Computed values

crystal & symmetry & system & functional & remark & near-Fermi-level density of states (DOS, window half-width ≈ 0.2 eV) [states/eV per atom] \\
\hline
Mg3AuAg2 & P4/mmm & (110) surface, 9.3 Å film & DFT-r2SCAN & doubtful & 0.295 \\